Calculated properties

Within ωB97M-V/SMD//B3LYP-D4, the aqueous cleavage of the Si-Si bond of SiH(OSiH3)(SiH3)-SiH3 (a cluster model of silicon's native oxide) by HF with H3O⁺ (3 additional explicit water molecules, 1 M preassociated etchant, direct pathway without adduct formation) (remark: this method missed its lab check) is found to have a Gibbs energy of the reactant complex relative to the separated reactants (25 °C) of 32.0 kJ/mol, a Gibbs energy of the transition state relative to the separated reactants (Si-F forms, Si-Si breaks and 4 H transfers, 25 °C) of 126.7 kJ/mol and a Gibbs energy of the product complex relative to the separated reactants (25 °C) of -86.6 kJ/mol.
Within LC-ωPBE-D3(BJ)/SMD//B3LYP-D4, HCl-mediated Al–N bond scission in the AlN model cluster AlCl₂(H₂O)-NHAl(OH)₂(H₂O) in water (explicit solvation by 3 extra waters, 1 molar etchant in preassociated form, bond from metal to entering group formed first) (remark: this method missed its lab check; a structure keeps a stray imaginary mode; includes the metal's uptake of water; the metal may hold too few waters; forms with a further bridge, which can be much lower, were left out) is found to have a Gibbs energy of the reactant complex relative to the separated reactants (25 °C) of -39.9 kJ/mol.
the Si-Si bond rupture of Si(OH)F-Si under attack by water (with help from H₃PO₄) in aqueous solution, on an edge of a ten-atom cage of silicon with H caps, as on a (100) face (cluster model) (3 extra explicit H2O, [etchant] = 1 M, associative pathway) was studied in PBE0-D3(BJ)/SMD//B3LYP-D4 (remark: this method missed its lab check), where its Gibbs energy of the reactant complex relative to the separated reactants (25 °C) equals 2.3 kJ/mol, its Gibbs energy of the first intermediate relative to the separated reactants (adduct, 25 °C) equals 78.8 kJ/mol, its Gibbs energy of the second transition state relative to the separated reactants (Si-Si breaks, 25 °C) equals 85.4 kJ/mol, its Gibbs energy of the second intermediate relative to the separated reactants (with the bond broken and a new group on the center, 25 °C) equals 62.4 kJ/mol, its Gibbs energy of the third transition state relative to the separated reactants (H transfer, 25 °C) equals 69.5 kJ/mol and its Gibbs energy of the product complex relative to the separated reactants (25 °C) equals -53.3 kJ/mol.
Within ωB97M-V/C-PCM//B3LYP-D4, the aqueous cleavage of the Ge-H bond of GeH2(SiH3)-H (a cluster model of SiGe) by F⁻ with NH4⁺ (3 further explicit waters, etchant at 1 mol/L, its parts already together, direct path with no adduct) (remark: this method missed its lab check) is found to have a Gibbs energy of the reactant complex relative to the separated reactants (25 °C) of 46.7 kJ/mol, a Gibbs energy of the transition state relative to the separated reactants (Ge-F forms, Ge-H breaks and H transfer, 25 °C) of 147.5 kJ/mol and a Gibbs energy of the product complex relative to the separated reactants (25 °C) of 41.5 kJ/mol.
Within ωB97M-V/SMD//B3LYP-D4, Ge-Ge bond oxidation by HO₂⁻ in water (Ge cluster model GeH₂(GeH₃)-GeH₃) (1 mol/L etchant, direct one-step oxidation, no extra explicit H2O) (remark: this method missed its lab check; with so few waters the separated reactants lie too high, so the etchant seems too reactive) is found to have a Gibbs energy of the reactant complex relative to the separated reactants (25 °C) of 23.6 kJ/mol, a Gibbs energy of the transition state relative to the separated reactants (2 Ge-O bonds form, Ge-Ge breaks and O-O breaks, 25 °C) of 88.8 kJ/mol and a Gibbs energy of the product complex relative to the separated reactants (25 °C) of -323.4 kJ/mol.
Within r²SCAN-D4/SMD//B3LYP-D4, the aqueous oxidation of the SiF₂-Si back bond at an edge site of an H-capped Si10 cluster modelling silicon (100), by H₂O₂ with HCl (3 additional explicit water molecules, 1 M preassociated etchant, stepwise oxidation) (remark: this method missed its lab check) is found to have a Gibbs energy of the reactant complex relative to the separated reactants (25 °C) of 29.0 kJ/mol, a Gibbs energy of the intermediate relative to the separated reactants (adduct, 25 °C) of 54.5 kJ/mol, a Gibbs energy of the second transition state relative to the separated reactants (2 Si-O bonds form, Si-Si breaks, O-O breaks and H transfer, 25 °C) of 44.1 kJ/mol and a Gibbs energy of the product complex relative to the separated reactants (25 °C) of -490.2 kJ/mol.
Within LC-ωPBE-D3(BJ)/SMD//B3LYP-D4, the aqueous reaction between HF and Si(OH)₃-CH₂SiH₃ (a cluster analogue of SiC or SiCO) that breaks the Si–C linkage (6 more waters included explicitly, 1 mol dm⁻³ etchant, proceeds dissociatively) (remark: this method missed its lab check) is found to have a Gibbs energy of the reactant complex relative to the separated reactants (25 °C) of 18.6 kJ/mol, a Gibbs energy of the first transition state relative to the separated reactants (H transfer, 25 °C) of 155.0 kJ/mol, a Gibbs energy of the first intermediate relative to the separated reactants (with the bond whole, 25 °C) of 148.1 kJ/mol, a Gibbs energy of the second transition state relative to the separated reactants (Si-C breaks and 2 H transfers, 25 °C) of 165.5 kJ/mol, a Gibbs energy of the second intermediate relative to the separated reactants (with the bond broken and nothing in its place, 25 °C) of 136.1 kJ/mol and a Gibbs energy of the product complex relative to the separated reactants (25 °C) of -66.6 kJ/mol.
Within PBE0-D3(BJ)/SMD//B3LYP-D4, the aqueous cleavage of the Si-N bond of Si(NH2)3-N(SiH3)2 (a cluster model of silicon nitride) by water (helped by acetic acid) (3 further explicit waters, etchant at 1 mol/L, associative path) (remark: this method missed its lab check) is found to have a Gibbs energy of the reactant complex relative to the separated reactants (25 °C) of -6.5 kJ/mol, a Gibbs energy of the first intermediate relative to the separated reactants (adduct, 25 °C) of -2.9 kJ/mol, a Gibbs energy of the second intermediate relative to the separated reactants (adduct, 25 °C) of -5.8 kJ/mol, a Gibbs energy of the third transition state relative to the separated reactants (H transfer, 25 °C) of 6.1 kJ/mol, a Gibbs energy of the third intermediate relative to the separated reactants (adduct, 25 °C) of 2.2 kJ/mol and a Gibbs energy of the fourth transition state relative to the separated reactants (Si-N breaks, 25 °C) of 7.3 kJ/mol.
Within ωB97M-V/C-PCM//B3LYP-D4, the aqueous cleavage of the Si-Si bond of Si(OH)3-SiH2BH3⁻ (a cluster model of boron-doped silicon) by water (+3 explicit H2O, pure H2O, associative) (remark: this method missed its lab check) is found to have a Gibbs energy of the reactant complex relative to the separated reactants (25 °C) of 8.6 kJ/mol, a Gibbs energy of the first transition state relative to the separated reactants (Si-O forms and 2 H transfers, 25 °C) of 119.6 kJ/mol, a Gibbs energy of the intermediate relative to the separated reactants (adduct, 25 °C) of 114.3 kJ/mol, a Gibbs energy of the second transition state relative to the separated reactants (Si-Si breaks and H transfer, 25 °C) of 165.8 kJ/mol and a Gibbs energy of the product complex relative to the separated reactants (25 °C) of -105.5 kJ/mol.
Within ωB97M-V/C-PCM//B3LYP-D4, the aqueous cleavage of the Si-N bond of Si(OSi(OH)3)(OH)2-NHSiH3 (a cluster model of nitride with silica on it) by OH⁻ with N(CH3)4⁺ (microsolvated by 3 additional H2O, c(preassociated etchant) = 1 mol/L, associative path) (remark: this method missed its lab check) is found to have a Gibbs energy of the reactant complex relative to the separated reactants (25 °C) of -47.9 kJ/mol, a Gibbs energy of the first transition state relative to the separated reactants (Si-O forms and H transfer, 25 °C) of 3.1 kJ/mol, a Gibbs energy of the first intermediate relative to the separated reactants (adduct, 25 °C) of -20.8 kJ/mol, a Gibbs energy of the second transition state relative to the separated reactants (H transfer, 25 °C) of 6.5 kJ/mol, a Gibbs energy of the second intermediate relative to the separated reactants (adduct, 25 °C) of -10.9 kJ/mol and a Gibbs energy of the product complex relative to the separated reactants (25 °C) of -64.6 kJ/mol.
the aqueous cleavage of the Si-N bond of SiF3-N(SiH3)2 (a cluster model of silicon nitride) by OH⁻ (4 further explicit waters, etchant at 1 mol/L, associative path) was studied in r²SCAN-D4/SMD//B3LYP-D4 (remark: this method missed its lab check), where its Gibbs energy of the reactant complex relative to the separated reactants (25 °C) equals 29.8 kJ/mol, its Gibbs energy of the second transition state relative to the separated reactants (2 H transfers, 25 °C) equals -8.3 kJ/mol, its Gibbs energy of the second intermediate relative to the separated reactants (adduct, 25 °C) equals -77.9 kJ/mol, its Gibbs energy of the third transition state relative to the separated reactants (Si-N breaks and 2 H transfers, 25 °C) equals -9.8 kJ/mol and its Gibbs energy of the product complex relative to the separated reactants (25 °C) equals -95.7 kJ/mol.
Within PBE0-D3(BJ)/SMD//B3LYP-D4, the oxidation of the Ge–H bond in the SiGe cluster model GeH₂(SiH₃)–H by ClO⁻ in water (oxidation in a single elementary step, 1 molar etchant, 3 more waters included explicitly) (remark: this method missed its lab check) is found to have a Gibbs energy of the reactant complex relative to the separated reactants (25 °C) of 30.6 kJ/mol, a Gibbs energy of the transition state relative to the separated reactants (Ge-O forms, H-O forms, Ge-H breaks and O-Cl breaks, 25 °C) of 104.9 kJ/mol and a Gibbs energy of the product complex relative to the separated reactants (25 °C) of -307.0 kJ/mol.
the aqueous oxidation of the Si-H bond of Si(SiH3)2(OH)-H (a cluster model of silicon) by H2O2 with HF (3 further explicit waters, etchant at 1 mol/L, its parts already together, multistep oxidation) was studied in PBE0-D3(BJ)/SMD//B3LYP-D4 (remark: this method missed its lab check), where its Gibbs energy of the reactant complex relative to the separated reactants (25 °C) equals 12.1 kJ/mol, its Gibbs energy of the intermediate relative to the separated reactants (adduct, 25 °C) equals 67.8 kJ/mol, its Gibbs energy of the second transition state relative to the separated reactants (H-O forms, Si-H breaks, O-O breaks and 3 H transfers, 25 °C) equals 92.3 kJ/mol and its Gibbs energy of the product complex relative to the separated reactants (25 °C) equals -422.1 kJ/mol.
Within ωB97M-V/SMD//B3LYP-D4, aqueous-phase oxidation of the silicon–hydrogen bond in SiH₂(OH)-H by peroxyacetic acid (3 more waters included explicitly, 1 mol dm⁻³ etchant, oxidation proceeds stepwise) (remark: this method missed its lab check) is found to have a Gibbs energy of the reactant complex relative to the separated reactants (25 °C) of 17.5 kJ/mol, a Gibbs energy of the first transition state relative to the separated reactants (Si-O forms and 2 H transfers, 25 °C) of 67.1 kJ/mol, a Gibbs energy of the first intermediate relative to the separated reactants (adduct, 25 °C) of 66.5 kJ/mol, a Gibbs energy of the second intermediate relative to the separated reactants (adduct, 25 °C) of 32.1 kJ/mol, a Gibbs energy of the third transition state relative to the separated reactants (H-O forms, Si-H breaks, O-O breaks and 3 H transfers, 25 °C) of 98.2 kJ/mol and a Gibbs energy of the product complex relative to the separated reactants (25 °C) of -428.0 kJ/mol.
H₃PO₄-mediated Si–N bond scission in the SiCN model cluster Si(OH)₃-N(CH₃)SiH₃ in water (3 extra explicit H2O, [etchant] = 1 M, associative pathway) was studied in PBE0-D3(BJ)/SMD//B3LYP-D4 (remark: this method missed its lab check), where its Gibbs energy of the reactant complex relative to the separated reactants (25 °C) equals 3.2 kJ/mol, its Gibbs energy of the first transition state relative to the separated reactants (Si-O forms, 25 °C) equals 31.3 kJ/mol, its Gibbs energy of the intermediate relative to the separated reactants (adduct, 25 °C) equals 0.0 kJ/mol and its Gibbs energy of the product complex relative to the separated reactants (25 °C) equals -60.5 kJ/mol.
the Si-O bond-breaking step in wet etching of SiO₂ (modeled by the Si(OH)F₂-OSiH₃ cluster) by liquid water (no added explicit waters, c(etchant) = 1 mol dm⁻³, via an associative pathway) was studied in r²SCAN-D4/SMD//B3LYP-D4 (remark: this method missed its lab check), where its Gibbs energy of the reactant complex relative to the separated reactants (25 °C) equals -1.4 kJ/mol, its Gibbs energy of the first transition state relative to the separated reactants (Si-O forms, 25 °C) equals 29.8 kJ/mol, its Gibbs energy of the intermediate relative to the separated reactants (adduct, 25 °C) equals 27.8 kJ/mol, its Gibbs energy of the second transition state relative to the separated reactants (Si-O breaks and H transfer, 25 °C) equals 111.1 kJ/mol and its Gibbs energy of the product complex relative to the separated reactants (25 °C) equals 17.9 kJ/mol.